DFT results

A surface Hf atom (bonded to 6 O, and to N of the adsorbate; 3.1 Å below the adsorbate-free surface's top heavy atom; one of 2 alike) beside intact adsorbed NH on OH-terminated amorphous HfO2 (6.7 OH nm⁻²) (coverage 0.84 per nm²) was studied in PBEsol ΔSCF on r2SCAN+rVV10 geometries (remark: its lab check passed, but had no case like this; one small patch, and a learned potential made the glass; a bond of the surface opens; less sure for a transition metal in a compound), where its Hf 4f7/2 BE shift from the substrate signal equals 0.03 eV.